| Formula | Case | Method | Remark | Result |
|---|---|---|---|---|
| beryllium- and silicon-codoped wurtzite AlN, with 12.5% and 12.5% of cation sites occupied, respectively | fully relaxed, single Al36Be6Si6N48 SQS, single domain | DFT-HSE06 | not checked against measurements | elastic constant C11 410 GPa; elastic constant C12 136 GPa; elastic constant C13 108 GPa; elastic constant C33 374 GPa; elastic constant C44 125 GPa |
| wurtzite Al0.67Sc0.33N with Y on 8.33% of the cation sites | (0001) film at +1% biaxial strain, one quasi-random Al28Sc16Y4N48 cell, single domain | r2SCAN+rVV10 | not checked against measurements | elastic constant C11 272 GPa; elastic constant C12 145 GPa; elastic constant C13 131 GPa; elastic constant C33 174 GPa; elastic constant C44 104 GPa |
| polar orthorhombic (Pca21) ZrO2 with Er on 6.25% of the cation sites and compensating vacancies on 1.56% of the O sites | (111) thin film under +2% epitaxial strain, equal biaxial, one Zr30Er2O63 SQS supercell, single-domain, Cartesian 1 along the longest lattice vector of the polar cell, 3 along +P with fluorite as the zero of polarization | r2SCAN+rVV10 | not checked against measurements | elastic constant C11 289 GPa; elastic constant C22 360 GPa; elastic constant C33 362 GPa; elastic constant C23 112 GPa; elastic constant C13 81 GPa; elastic constant C12 105 GPa |
| polar orthorhombic (Pca21) ZrO2 with Ca on 3.12% of the cation sites and compensating vacancies on 1.56% of the O sites | (001) thin film under -2% epitaxial strain, equal biaxial, one Zr31CaO63 SQS supercell, single-domain, Cartesian 1 along the longest lattice vector of the polar cell, 3 along +P with fluorite as the zero of polarization | DFT (LDA) | not checked against measurements | elastic constant C11 431 GPa; elastic constant C22 382 GPa; elastic constant C33 407 GPa; elastic constant C23 151 GPa; elastic constant C13 154 GPa; elastic constant C12 211 GPa |
| In/Nb co-substituted Pca2₁ Hf0.5Zr0.5O2 (In on 12.5% of cation sites, Nb on 12.5% of cation sites) | fully relaxed (zero stress), one Hf12Zr12In4Nb4O64 SQS realization, single ferroelectric domain, Voigt axes 1 ∥ long lattice vector and 3 ∥ P counted from fluorite | DFT (LDA) | not checked against measurements | elastic constant C11 364 GPa; elastic constant C22 383 GPa; elastic constant C33 364 GPa; elastic constant C23 132 GPa; elastic constant C13 112 GPa; elastic constant C12 151 GPa |
| polar orthorhombic (Pca21) ZrO2 with Yb on 18.8% of the cation sites and compensating vacancies on 4.69% of the O sites | fully relaxed (zero stress), one Zr26Yb6O61 SQS realization, single ferroelectric domain, Voigt axes 1 ∥ long lattice vector and 3 ∥ P counted from fluorite | DFT-r2SCAN | not checked against measurements; the polar phase is strongly distorted | elastic constant C11 305 GPa; elastic constant C22 387 GPa; elastic constant C33 367 GPa; elastic constant C23 127 GPa; elastic constant C13 82 GPa; elastic constant C12 123 GPa |
| wurtzite GaN doped with 8.33% B on the cation sites | fully relaxed, single Ga44B4N48 SQS, single domain | r2SCAN+rVV10 | not checked against measurements | elastic constant C11 385 GPa; elastic constant C12 140 GPa; elastic constant C13 103 GPa; elastic constant C33 417 GPa; elastic constant C44 104 GPa |
| wurtzite Al0.83Sc0.17N doped with 4.17% Y on the cation sites | fully relaxed, single Al38Sc8Y2N48 SQS, single domain | DFT-r2SCAN | not checked against measurements | elastic constant C11 330 GPa; elastic constant C12 141 GPa; elastic constant C13 123 GPa; elastic constant C33 275 GPa; elastic constant C44 102 GPa |